Simulation summary

SbH4Br in P4/nmm
functional: DFT-LDA
remark: doubtful
mean electron effective mass: 0.31 m_e

MoRh3Al2 in P4/mmm, -0.75% uniaxial strain along [001]
functional: GGA-PBEsol
volume: 13 Å³/atom

Ti2MnRh2AuGa2 in P-4m2
functional: PET-OMat-S (machine-learned potential)
formation energy: -0.6 eV/atom

NbO2 in I41/amd
functional: HSE
transverse speed of sound in a polycrystal: 4.260 km/s
elastic Debye temperature: 623.8 K
measured: NbO2 (low-temperature phase (distorted rutile), I41/a): Debye temperature 596 K (from elastic constants); NbO2 (tetragonal, I41/a): transverse speed of sound 4.041 km/s (296 K, Hill average from single-crystal constants, ultrasonic pulse)

Cr3Zn3O8 in R-3m, on the lattice of Mo3Zn3O8
functional: HSE
largest spin moment on one atom: 2.701 μB

CaAg6Ge2 in P4/mmm
functional: HSEsol+SOC
density of states within about 0.2 eV of the Fermi level: 0.210 states/eV per atom

Hf6C2B in P-31c
functional: SevenNet-0 (machine-learned potential)
bulk modulus: 132 GPa

In2CN2O2 in P63/mmc
functional: HSE
theoretical band gap: 3.3 eV

Ti5Cr3C2N2 in C2, on the lattice of Ti5Mo3C2N2
functional: HSE
remark: doubtful
largest spin moment on one atom: 2.873 μB

Nb2Sn3SSe9 in P3m1
functional: r2SCAN+rVV10
volume: 24 Å³/atom

CoAgCu6 in Pmm2
functional: EAM (force field)
bulk modulus: 120 GPa

EuMnAlIn2 in P4/mmm
functional: r²SCAN
remark: doubtful
formation energy: -0.1 eV/atom

In2B3As3Sb2 in Imm2
functional: r²SCAN
density: 5.800 g/cm³
mean distance to the nearest neighbour: 2.231 Å
lattice constant a: 3.397 Å
lattice constant b: 3.881 Å
lattice constant c: 31.72 Å
mean distance from the In site to its 4 nearest neighbours: 2.842 Å

Ge2Si2C in Imm2, at 4 GPa
functional: r²SCAN
density of states within about 0.2 eV of the Fermi level: 0.069 states/eV per atom

Ir2NiCu2Al5 in Cm, +3% biaxial strain in the (010) plane, other dimensions held
functional: GGA-PBEsol
density of states within about 0.2 eV of the Fermi level: 0.412 states/eV per atom
energy relative to the unstrained cell: 24.12 meV/atom
mean in-plane stress, positive in tension: 8.150 GPa

ZnIn2PbAs4 in I-42m
functional: GGA-PBEsol
lowest optical phonon at the zone centre (negative if imaginary): 47.26 cm⁻¹

AsTe in Fm-3m, +1% uniaxial strain along [001]
functional: OFR2
density of states within about 0.2 eV of the Fermi level: 0.504 states/eV per atom
mean Fermi velocity: 15.13 10⁵ m/s
energy relative to the unstrained cell: 0.962 meV/atom
uniaxial stress, positive in tension: 1.374 GPa

YNiGeSi in Cmcm
functional: PET-OMat-S (machine-learned potential)
lowest optical phonon at the zone centre (negative if imaginary): 69.49 cm⁻¹

TaCo2Al5 in I4/mmm
functional: r²SCAN
density of states within about 0.2 eV of the Fermi level: 0.158 states/eV per atom
shear modulus (Hill average): 117.2 GPa
Young's modulus (Hill average): 283.2 GPa
elastic constant C11: 313.2 GPa
elastic constant C12: 85.97 GPa
elastic constant C13: 97.19 GPa

PtPd2Cu9 in P4/mmm, -3% uniaxial strain along [100], other dimensions held
functional: r²SCAN
remark: doubtful
energy relative to the unstrained cell: 8.348 meV/atom

La2DyAg in I4/mmm
functional: PET-OMat-S (machine-learned potential)
volume: 31 Å³/atom

TaVW2 in Fm-3m
functional: HSE
theoretical band gap: 0.0 eV

Na2ZnF4 in I4/mmm
functional: HSE
density: 3.292 g/cm³
mean distance to the nearest neighbour: 2.052 Å
lattice constant a: 4.010 Å
lattice constant c: 11.75 Å
mean distance from the Na site to its 9 nearest neighbours: 2.677 Å

ordered Hf0.75Zr0.25Ru in C2/m
functional: HSE
remark: doubtful: it includes the strain energy of another functional's geometry
formation energy: -1.0 eV/atom

LaIrRhPt3 in Imma
functional: AM05
density of states within about 0.4 eV of the Fermi level: 0.791 states/eV per atom

RhNi6Ag in P4/mmm
functional: PET-OMat-S (machine-learned potential)
bulk modulus: 183 GPa

CaSe2 in Pnnm
functional: HSE
theoretical band gap: 2.6 eV

MgAl2SnO6 in P-3m1
functional: PBEsol+D3
theoretical band gap: 0.0 eV

NS2 in P-1, at 4.5 GPa
functional: DFT-LDA
volume: 15 Å³/atom

MgYAu2 in Amm2
functional: PBEsol+SOC
density of states within about 0.2 eV of the Fermi level: 0.514 states/eV per atom
mean Fermi velocity: 4.677 10⁵ m/s

ErOH in F-43m
functional: PBEsol+U+SOC
net magnetic moment: 1.0 μB/atom

UAl2 in Fd-3m, +0.8% uniaxial strain along [001]
functional: PET-OMat-S (machine-learned potential)
lowest optical phonon at the zone centre (negative if imaginary): 52.98 cm⁻¹